DFT results

NiCl2(10-14), reaction Ni* + Cl* + H2(g) → NiH* + HCl(g) at a top Ni atom (originally bonded to 5 Cl), 1.44 nm² cell; ωB97M-V//r²SCAN+rVV10 (remark: not checked against measurements; a state may be metastable); reaction energy of the ligand's uptake 1.81 eV
low-cristobalite SiO2(101) (single-silanol coverage: 4.9 nm⁻²), band of the Si-O stretch of OH bonded to Si (mixed with the motion of the slab's own bonds; the higher in wavenumber of 2 such; one mode per cell) at the reacting site after the step O-H* + HfCp(NMe2)3 → O-Hf(C5H5)(NMe2)2* + HNMe2, cell covering 1.6 square nanometres; rev-vdW-DF2 (remark: such values missed their lab check in r2SCAN+rVV10; the product may have lower forms); harmonic wavenumber 947 cm-1
ruthenium [P63/mmc], zirconium on a ruthenium site at an I1-type (0001) stacking fault; RPBE on r²SCAN geometries (remark: not checked against measurements); segregation energy (on the site nearest the fault plane, negative if bound) -0.361 eV
Al2O3-on-Al0.25Ga0.75N heterostructure with (0001) substrate orientation, O atom (bonded to 2 Al at 1.69 to 1.73 Å with an angle of 120°; 4.9 Å into the amorphous Al2O3 from the interface at the Ga face (0001) of Al0.25Ga0.75N) in a stack; DFT-HSE06 (remark: one small model of the interface; the glass has partly ordered); intrinsic-atomic-orbital (IAO) charge of O (ground state) -0.96 e
adsorbate-free W(110) surface, ordered monolayer of the thiol C6H6S (R-SH → RS* + ½ H2, R = phenyl), Γ = 3.54 molecules nm⁻², 1/cell; rev-vdW-DF2 (remark: this kind of calculation missed its lab check; such changes were mostly too negative); change in work function on coating -1.42 eV
gaseous TiCp(NMe2), name: (cyclopentadienyl)(dimethylamido)titanium; ωB97X-D3(BJ); shortest Ti-C distance (center to ligand) 2.308 Å; longest Ti-C distance (center to ligand) 2.421 Å; Ti-N distance 1.929 Å; Cp-Ti-N angle 157 degrees
ZnInGaO4 [R3m], N on O's site, ordered model, (3 Ga + 1 Zn)-coordinated O site, charge -1, no free-carrier scattering, 1e20 defects/cm³; r²SCAN + T-matrix and Boltzmann transport (remark: this method missed its lab check on dopants that give free carriers; the real, disordered material conducts heat much less well); mean phonon-defect scattering rate from the mass change alone (0.5 THz) 4.6e-06 ns⁻¹; mean phonon-defect scattering rate from the mass change alone (1 THz) 7e-05 ns⁻¹; mean phonon-defect scattering rate from the mass change alone (1.5 THz) 0.00035 ns⁻¹; mean phonon-defect scattering rate from the mass change alone (2 THz) 0.00095 ns⁻¹; mean phonon-defect scattering rate from the mass change alone (3 THz) 0.0047 ns⁻¹; mean phonon-defect scattering rate from the mass change alone (4 THz) 0.011 ns⁻¹
As dopant on the N sublattice at the (10-10)-plane 180° domain wall in wurtzite AlN, inversion boundary IDB* with zigzag structure, defect with q = 0, periodic wall area 93 Å² per defect; PBEsol on r²SCAN+rVV10 geometries (remark: not checked against measurements); binding energy to the wall (positive if they attract) 0.034 eV; size of its energy difference between the two domains 0.000 eV
gas-phase reaction Nb(OEt)5 + SiH4 → NbH(OEt)4 + SiH3(OEt); r²SCAN-D4//PBE0-D3(BJ) (remark: not checked against measurements; the saddle lies below the separated products; a lower saddle may have been missed); activation enthalpy at 298 K (one step, from separated reactants) 24.6 kJ/mol
niobium [Im-3m], free-standing [100] nanowire (d = 1.32 nm), 25 atoms/cell; PBEsol on rescaled r²SCAN geometries (remark: functionals differ widely on its moments); density of states at the Fermi level 1.60 states/(eV atom)
reaction NiCp2* → Ni(cyclo[CCHCHCHCH])(Cp)* + H* on Ni/Si-terminated NiSi(111) precovered with 1.3 (Cp) per nm², 1.54 nm² of surface per periodic cell; optB88-vdW//rev-vdW-DF2 (remark: the same calculation in rev-vdW-DF2 missed its lab check on clean surfaces' barriers); activation barrier from the adsorbed reactant 0.73 eV; energy of the transition state less that on the clean surface, both relative to the gas 0.08 eV
the intermediate in the aqueous oxidation of the Si-Si bond of SiF3-Si(SiH3)3 (a cluster model of silicon) by peracetic acid, 3 further explicit waters, etchant at 1 mol/L, multistep oxidation; at this point: adduct; B3LYP-D4/C-PCM; Si-Si distance (bond to the leaving group) 2.363 Å; Si-O distance (new bond) 1.777 Å; angle between the new bond and the bond to the leaving group 84 degrees